DFT results

At the r²SCAN level, infinite-layer LaNiO2 (remark: doubtful) shows a V/N of 13.1 Å³/atom.

According to LDA, In8PAs6Sb in R3m (remark: doubtful: it includes the strain energy of another functional's geometry) has an E_f of -0.17 eV atom⁻¹.